## surface-bound CN on the (111) facet of molybdenum, slab area 1.2 × 10⁻¹⁴ cm² per cell
rev-vdW-DF2 results
remark: the surface itself rearranges; at best metastable in rev-vdW-DF2; a forced packing, past saturation; lies above a mixture of thinner and denser layers in rev-vdW-DF2
Φ(θ = 16.6 nm⁻²): 8.53 eV
average Bader charge per adsorbate at a coverage of 16.6 nm⁻²: -0.89 e

## bare Ir(111), Si atom (bonded to O and 3 C) of intact adsorbed SiMe3(OMe), coverage 0.98 per nm²
PBEsol ΔSCF on r²SCAN+rVV10 geometries results
remark: not checked against measurements
core-level Si 2p3/2 binding-energy shift (relative to Si bonded to O and 3 C in gaseous SiMe3(OMe), after adding the adsorbate-free surface's work function): 0.02 eV

## amorphous oxide with a metal composition of In:Ga:Zn = 10:1:1, O atom (bonded to 2 In and 2 Zn; 4.00 Å from the defect) at an O vacancy (charge 0; the missing O was bonded to 2 In and 1 Ga; nearest metals In at 1.7 Å, In at 1.8 Å, Ga at 2.2 Å, In at 3.6 Å and Zn at 3.8 Å)
DFT (r2SCAN) results
remark: not checked against measurements; a learned potential made the glass; it may ionize in a larger cell; with the core hole its sign may differ
initial-state O 1s core-level shift (CLS) from the mean O binding energy in the defect-free film: -0.58 eV
initial-state oxygen 1s core-electron binding energy minus that of the same atom without the defect: -0.04 eV

## low-density a-InGaZnO₄ model with ρ = 5.24 g·cm⁻³, O atom (bonded to 3 In; 2.73 Å from the defect) at interstitial H (charge -1; as H on metal; nearest metals Ga at 1.6 Å, Zn at 2.4 Å, Zn at 2.4 Å, Zn at 2.8 Å and In at 3.0 Å)
DFT (r2SCAN) results
remark: not checked against measurements; a learned potential made the glass; usually not the lowest form at this charge; without the cell's charged background, about 0.2 eV higher per unit of positive charge; with the core hole its sign may differ
initial-state O 1s core-level shift (CLS) from the mean O binding energy in the defect-free film: -0.75 eV
initial-state oxygen 1s core-electron binding energy minus that of the same atom without the defect: -0.07 eV

## Al₃Ni₅ (space group Cmmm), random distribution of Al on the Ni sublattice, c = 6.2/100 per lattice site, or 10% relative to Ni sites only, static ions, directional average
r²SCAN + Kubo-Greenwood on PBEsol geometries results
remark: not checked against measurements; may be somewhat high, as the method gives the perfect crystal a resistivity too
residual resistivity ρ_0: 46.1 μΩ-cm
ratio of residual resistivity ρ_0 to defect content: 7.4 μΩ cm per % of sites

## two-atom system of uncharged Cr and Lu in free space, pair energy minus the sum of the isolated-atom energies, lowest state found
scalar-relativistic Hartree-Fock results
remark: not checked against measurements
E_int at R = 0.7 Å: 636.4 eV
E_int at R = 0.8 Å: 364.0 eV
E_int at R = 0.9 Å: 213.4 eV
E_int at R = 1 Å: 130.6 eV
E_int at R = 1.1 Å: 83.54 eV
E_int at R = 1.2 Å: 54.98 eV

## the gas-phase dissociative ionization e⁻ + NbEtF4 → NbF4 + C2H5⁺ + 2 e⁻
PBE0-D3(BJ)//ωB97X-D3(BJ) results
remark: not checked against measurements
0 K thermochemical threshold energy: 10.30 eV

## *CH₂ → *CH + *H on RuAl(100) (Al-terminated)
rev-vdW-DF2 results
remark: this method missed its lab check
intrinsic activation energy of the surface step, from the adsorbed reactant: 1.45 eV

## second intermediate in the aqueous oxidation of the Ge-H bond of GeF3-H by peracetic acid, 3 further explicit waters, etchant at 1 mol/L, multistep oxidation; at this point: adduct
ωB97M-V/SMD//B3LYP-D4 results
Ge(central)–H(leaving) Wiberg index: 0.84
charge of the central Ge in Knizia's intrinsic atomic orbital scheme: 1.55 e
IAO atomic charge on the departing H atom: -0.15 e

## model SiOCH: methylated a-SiO₂, 2.8 Si-CH₃ nm⁻², 1.4 OH nm⁻², reaction [C2H3O2]* + MoCl5 → Cl* + [C2H3O2]MoCl4 at a full inhibitor layer of acetic acid (bound by AcOH + OH* → C2H3O2* + H2O; 0.7 per nm²), 10 Pa gas pressure, 1.45 nm² cell
transition-state theory on r²SCAN+rVV10 results
remark: not checked against measurements; from a constrained structure, not a true saddle; one patch of a glass that a learned potential made; the slab may have a lower form; with estimated vibrations
Arrhenius parameter E_a for the rate constant from the adsorbed state at 400 °C: 1.09 eV
log10 of the forward prefactor in s⁻¹ at 400 °C, with the adsorbed state as the initial state: 11.8
log10 of the first-order rate constant for reaction of the adsorbed species, in s⁻¹, at 400 °C: 3.6
base-10 logarithm of the reverse rate coefficient in s⁻¹ at 400 °C: 6.8
lg of the reactive collision probability at the surface at 400 °C: -10.3

## clean C54-TiSi₂(001) surface, reaction MoO2Cl2 → MoO2Cl* + Cl* at a full inhibitor layer of 3-hexyne (bound by hexyne → C6H9* + H*; 2.6 per nm²), less one molecule per cell,, 10 Pa gas pressure, 1.57 nm² cell
transition-state theory on rev-vdW-DF2//r²SCAN+rVV10 results
remark: not checked against measurements; its electronic state is in doubt; the slab has a lower form; with estimated vibrations
Arrhenius parameter E_a for the rate constant from the adsorbed state at 400 °C: 1.22 eV
log10 of the first-order rate constant for reaction of the adsorbed species, in s⁻¹, at 400 °C: 4.1
base-10 logarithm of the per-site forward rate in s⁻¹ at 400 °C, assuming no reverse reaction: 3.8

## bcc W(110) / one sheet of graphene / bcc W(110) junction, bottom→top, matched at 8:11:8 surface cells, ≤ 2% strain, relative twists 11° then 11° between adjacent close-packed rows, zigzag edge direction of the sheet
r²SCAN+rVV10 results
remark: an idealized interface; a layer is distorted or partly rebuilt
interlayer spacing (between the graphene and the upper W): 2.61 Å
shortest C-W distance (between the graphene and the upper W): 2.23 Å

## Al(N(CH3)2)I2 adsorbed on Al-terminated θ-CuAl2(001)
detailed balance with unit sticking on RPBE//rev-vdW-DF2 results
remark: the same calculation in rev-vdW-DF2 missed its lab check on binding energies
log10 k_des (s⁻¹) at 200 °C: 7.3
log10 k_des (s⁻¹) at 300 °C: 9.2
log10 k_des (s⁻¹) at 400 °C: 10.6

## a free-standing (100) film of 8 cation layers cut from tetragonal (P42/nmc) ZrO2, indexed on a 3.6 × 3.6 × 5.2 Å cell, with 3 × (O replaced by NH) on each face per 37 Å² cell
r²SCAN+rVV10 results
remark: not checked against measurements; it may have no barrier to the lower form; sensitive to the arrangement of H; only metastable
interlayer relaxation between cation layers 7 and 8 relative to the bulk (numbered from the surface with the higher vacuum level): -15.0 %

## pristine p(2×2) Si(100) with tilted dimers versus an amorphous Al₂O₃ surface with a coverage of 7.2 OH per nm², initial uptake of SnCl4 with no inhibitor, P_prec = 10 Pa
transition-state theory on r²SCAN+rVV10 (no better than guessing on published processes) results
remark: this method missed its lab check on sticking probabilities; first steps on ideal surfaces, not a film's selectivity; one patch of a glass that a learned potential made; the slab has a lower form; this approach missed its lab check on selectivity; uptake on bare Si may be too high
log10 of the uptake-rate selectivity for bare Si over Al₂O₃ at 250 °C: 0.0
log10 of the uptake-rate selectivity for bare Si over Al₂O₃ at 400 °C: 0.0
log10 of the uptake-rate selectivity for bare Si over Al₂O₃ at 550 °C: 0.3

## h-BN (space group P6₃/mmc), lanthanum replacing boron
r²SCAN+rVV10 results
Q_Bader(La), q = +1: 1.95 e
Q_Bader(La), q = 0: 1.89 e
Q_Bader(La), q = -1: 1.73 e

## gaseous SnH2(NMe3), name: dihydrido(trimethylamine)tin
ωB97M-V//ωB97X-D3(BJ) results
Sn 5p AO contribution to the excess-electron MO (fragmented anion): 100 %
rms radius of the added electron's orbital after fragmentation of the anion: 2.2 Å

## free-standing HfO₂ slab (parent phase: monoclinic P21/c, orientation: (-111), cation layers: 6), bare, doped with 1 Ta for Hf and 1 N for O per 44 Å² cell, dopants in the middle layers
r²SCAN+rVV10 results
remark: not checked against measurements
mean CN_eff(Ta): 6.2
mean Ta bond distance: 2.051 Å
average net Bader charge per Ta atom: 2.88 e
mean number of cations bound to N: 4
mean N bond distance: 2.150 Å
average net Bader charge per N atom: -1.64 e

## wurtzite BeO (space group P6₃mc), germanium replacing beryllium, direction-averaged, q = +2, n_def = 1e20 cm⁻³, carrier-phonon scattering not included
HSE06 (partly with r²SCAN force constants) + T-matrix and Boltzmann transport results
remark: the same calculation in r2SCAN missed its lab check on dopants that give free carriers; the defect's scattering is probably a little low
LTC at 300 K with the defect modelled solely by changes in interatomic force constants: 238 W/m·K

## shorted MIM structure with iridium-terminated IrAl(001) plates and a (001)-oriented P4mm BaTiO₃ insulator, 16 cation planes thick, ending in TiO2 below and BaO above, CsCl-type IrAl strained to fit the film, abrupt single-domain model
PBEsol with a finer k-mesh on r²SCAN+rVV10 geometries results
remark: not checked against measurements; the electrode is strained by up to 6.2%
excess energy of the P↑ state over the P↓ state: -0.48 J/m^2

## amorphous Ga-Zn oxide (Ga:Zn = 1:5), Zn atom (bonded to 3 O and 1 H; to 4 O without the defect; 1.77 Å from the defect) at an O vacancy holding two H (charge +2; as one H on metal and a hydroxyl; the missing O was bonded to 4 Zn; nearest metals Zn at 2.1 Å, Zn at 2.2 Å, Zn at 2.3 Å, Zn at 2.8 Å and Zn at 3.7 Å)
HSE06 on r²SCAN geometries results
remark: such values missed their lab check; a learned potential made the glass
⁶⁷Zn quadrupolar coupling constant C_Q: -22.9 MHz

## anatase TiO2 (space group I41/amd), interstitial Ag
r²SCAN with HSE06 band edges results
remark: a lower state may be missing
zero-phonon line for electron capture in charge state +3: 1.95 eV
relaxation energy for electron capture in charge state +3: 1.02 eV
average vibrational quantum for electron capture by a centre of charge +3: 69 meV
Huang–Rhys factor (lower bound) for electron capture in the +3 charge state: 14.8
classical energy barrier to non-radiative electron capture by the defect in charge state +3: 0.21 eV
emission linewidth at 300 K for electron capture by the +3 charge state: 0.67 eV

## La in place of Hf paired with a vacancy of O at the 180° domain wall on (010) in polar orthorhombic (Pca21) Hf0.5Zr0.5O2, with the tetragonal pattern reversed and the polar layers in register, which is locally Pbca, cations ordered in planes that alternate along c, charge +1, defect at (0, 0, 0) and (0.25, -0.25, -0.25) of the non-polar parent's cell, 3-fold O site, one defect per 53 Å² of wall, wall moving with oxygen crossing the cation plane
LDA on r²SCAN+rVV10 geometries results
remark: not checked against measurements; the defect partly reverses its neighbours; the defect changes its form as the wall passes; a layer can be half reversed, so the wall's places are only nominal; a lower path may be missing; a lower form on the path isn't counted; a well on the path isn't counted; an upper bound; uncorrected for its images' field, which can attract the wall
energy barrier for the domain wall to step through the defect in the easier direction: 1.327 eV
activation energy of the single wall step that crosses the defect, taken in the harder direction: 1.590 eV

## gas-phase reaction WOF4(NH2Me) → WOF4 + MeNH2
a collision-limit estimate on CCSD(T)//PBE0-D3(BJ) results
remark: not checked against measurements
upper-limit estimate of log10(k_∞ / s⁻¹) at T = 200 °C: 4.5
upper-limit estimate of log10(k_∞ / s⁻¹) at T = 300 °C: 6.8
upper-limit estimate of log10(k_∞ / s⁻¹) at T = 400 °C: 8.4